DFT results

With rev-vdW-DF2, we obtain for Y substituting for Ba in BaTiO3 in Amm2 (1 in 8) a calculated widest gap in the density of states around EF of 2.040 eV and a calculated occupied-unoccupied gap of 0.000 eV. As measured, undoped BaTiO3 (tetragonal, P4mm) has a band gap of 3.3 eV.
Calculations on a (0001) film of CoCu4 (about 10 Å thick ({111} on the underlying cubic axes)) with WC yield a net spin moment of 0.30 μB/atom.
With PBEsol, we obtain for MnFe2Co2 in P-1, No. 2 an E_f of 0.06 eV per atom.
Calculations on NbWO4 in I41md with PET-OMat-S (machine-learned potential) (remark: doubtful: it relaxed to a cell whose proportions differ from the given one's by over 8%) yield a lowest optical-branch frequency at the BZ center (negative for an imaginary mode) of 87.99 cm-1.
With r2SCAN+D4, we obtain for the Zn(Si) defect (site 2 of 2) in moganite (silicon(IV) oxide) (1 in every 18 substituted) a calculated widest gap in the density of states around EF of 5.665 eV and a calculated occupied-unoccupied gap of 0.515 eV. Experimentally, undoped SiO2 (phase not stated) has a band gap of 9.0 eV (300 K).
With r2SCAN, we obtain for the Al(Pt) defect (6-fold site) in SrPt4B in P6/mmm, No. 191 (1 in every 24 substituted) a lattice parameter a of 5.549 Å, a length of lattice vector c of 7.551 Å, an average of the 6 shortest interatomic distances from the doping site of 2.807 Å and a relative change in volume per atom of 0.368 %.
Calculations on Nb5Mo4Cu(101) in P4/mmm, No. 123 (9.4 Å slab) with HSE12s yield a calculated band gap of 0.00 eV.
With WC, we obtain for the neutral V(Ga) defect in GaAl3P3Sb in P3m1, No. 156 (cell size N_atoms = 32) (remark: doubtful: the moment doesn't fit the electron count, so bands are partly filled on this k-mesh) a calculated widest gap in the density of states around EF of 0.227 eV and a calculated occupied-unoccupied gap of 0.000 eV.
With BLYP, we obtain for a neutral H interstitial in Ba2MgSeO6 in Fm-3m (40-atom cell, from the pure elements) (remark: doubtful: it includes the strain energy of another functional's geometry) an E_form of 0.45 eV.
With HISS, we obtain for BaAg2Te2(010) in Pnma, No. 62 (4.6 Å slab) (remark: doubtful: it includes the strain energy of another functional's geometry) a specific surface energy of 0.38 J m-2.
Calculations on α-molybdenum diboride in P6/mmm, No. 191 with MS1 yield a density of states N(E) averaged over approximately EF ± 0.4 eV of 0.478 states/eV per atom.
With SCAN+rVV10, we obtain for the neutral Ga(In) defect (site 6 of 7) in In7GaSe6S2 in P1, No. 1 (relative to the pure elements, supercell of 32 atoms) (remark: doubtful: it includes the strain energy of another functional's geometry) an E_form of 0.18 eV.
With N12-SX, we obtain for a sheet of ScTe3 in Cmcm, No. 63 (1 layer thick) a calculated band gap of 0.00 eV.
With PBEsol, we obtain for the neutral Se(Te) defect in Y2TeSe in P4mm, No. 99 (relative to the pure elements, supercell of 32 atoms) an E_form of -0.99 eV.
Calculations on TaMo2ReSe8 in Pmm2, No. 25 with r2SCAN yield a density of states N(E) averaged over approximately EF ± 0.4 eV of 0.388 states/eV per atom, a spin polarization around the Fermi energy of 5.16 % and a highest spin moment of any atom of 0.315 Bohr magnetons.
With PBEsol, we obtain for the Cd(Na) defect (6-fold site) in Na2AuSn3 in P6_3/mmc, No. 194 (1 in every 8 substituted) a substitutional energy of 0.95 eV.